DFT results

GeSiP2 (Cm)
functional: r2SCAN
remark: doubtful: it includes the strain energy of another functional's geometry
formation enthalpy: 0.0 eV per atom

Sn5CGe4 (Imm2)
functional: PBE
remark: doubtful: it includes the strain energy of another functional's geometry
formation enthalpy: 0.3 eV per atom

Sc3AlO6 (R3)
functional: PW91
formation enthalpy: -3.5 eV per atom

PdAu2Cu3Sn6 (R3)
functional: TPSS
remark: doubtful: it includes the strain energy of another functional's geometry
formation enthalpy: -0.2 eV per atom

PtSSe (P21/m), isolated sheet, 1 layer
functional: PET-OMat-S (machine-learned potential)
remark: doubtful: it includes the strain energy of another functional's geometry
formation enthalpy: -0.4 eV per atom

Ni2GeSi (Pmc21)
functional: LDA
formation enthalpy: -0.5 eV per atom

CsKAgBiBr6 (F-43m)
functional: r²SCAN+D3(BJ)
remark: doubtful: it includes the strain energy of another functional's geometry
formation enthalpy: -1.4 eV per atom

HfTa2Si6 (C222)
functional: LDA
remark: doubtful: it includes the strain energy of another functional's geometry
formation enthalpy: -0.6 eV per atom

Zn4Se3Te (Amm2)
functional: optB88-vdW
formation enthalpy: -0.6 eV per atom

YRe2SiB (Cmcm)
functional: r²SCAN+rVV10
remark: doubtful: it includes the strain energy of another functional's geometry
formation enthalpy: -0.5 eV per atom

Zn6Te4SSe (P-4m2)
functional: PBEsol
formation enthalpy: -0.5 eV per atom

Pt2GeSi (Pmn21)
functional: PET-MAD-S 1.6 (machine-learned potential)
formation enthalpy: -0.6 eV per atom

VSn2PtS8 (P2), isolated sheet, 1 layer
functional: PBE+D3(BJ)
remark: doubtful: the cell's symmetry or starting geometry may have kept it from a lower structure
formation enthalpy: -0.5 eV per atom

Ru2GeSi (P21)
functional: MACE-MPA-0 (machine-learned potential)
formation enthalpy: -0.5 eV per atom

SnGe5N8 (Pm)
functional: RPBE
remark: doubtful: it includes the strain energy of another functional's geometry
formation enthalpy: 0.3 eV per atom

Ga2Al2SbAs3 (R3m)
functional: PBEsol
remark: doubtful: it includes the strain energy of another functional's geometry
formation enthalpy: -0.3 eV per atom